Calculated properties

LaPdSi (I41md) | GGA-PBEsol | bulk modulus B: 103 GPa
Lu2SbTe (R3m) | GGA-PBEsol | bulk modulus B: 67 GPa
Nb2Ti6CN (Fm-3m) | GGA-PBEsol | bulk modulus B: 180 GPa
AlTiHf2C4 (Pmmm) | GGA-PBEsol | bulk modulus B: 231 GPa
PbSrNa2I6 (R3) | PET-OMat-S (machine-learned potential) | bulk modulus B: 14 GPa
SnAuNaSe2 (P2/c) | MACE-MPA-0 (machine-learned potential) | bulk modulus B: 17 GPa
Cu2HgIn2Se5 (Cm) | PET-OMAD-S (machine-learned potential) | bulk modulus B: 57 GPa
W7Ta (P4/mmm) | HSE | bulk modulus B: 315 GPa
LiCuPt2 (Fm-3m) | GGA-PBEsol | bulk modulus B: 176 GPa
Sr3OS2 (P-3m1) | GGA-PBEsol | bulk modulus B: 61 GPa
CdScSe2 (P4/mmm) | GGA-PBEsol | bulk modulus B: 76 GPa
Zr3YN4 (Pm-3m) | PET-OMAD-S (machine-learned potential) | bulk modulus B: 227 GPa
In2AgLiSe3S (P1) | HSE12s | bulk modulus B: 42 GPa
GaAlBaO4 (Cc) | MACE-MPA-0 (machine-learned potential) | bulk modulus B: 76 GPa
IrLaSr (P3m1) | PET-MAD-S 1.6 (machine-learned potential) | bulk modulus B: 28 GPa
PdSr2 (I4/mmm) | HSE | bulk modulus B: 23 GPa
NbBiCa2O6 (C2/m) | GGA-PBEsol | bulk modulus B: 139 GPa
Cu5AgPt4 (Pmmm) | EAM (force field) | bulk modulus B: 156 GPa
IrAgK2Cl6 (P-3m1) | GGA-PBEsol | bulk modulus B: 14 GPa
MgTiAu4 (Cmmm) | PET-OMAD-S (machine-learned potential) | bulk modulus B: 139 GPa
Ga2Ir (Fm-3m) | N12 | bulk modulus B: 151 GPa
Lu2LaNO2 (P-3m1) | GGA-PBEsol | bulk modulus B: 159 GPa
GaTlCl2F4 (C2/m) | PET-MAD-S 1.6 (machine-learned potential) | bulk modulus B: 35 GPa
InGd2La (P4/mmm) | r²SCAN (remark: not the ground state) | bulk modulus B: 35 GPa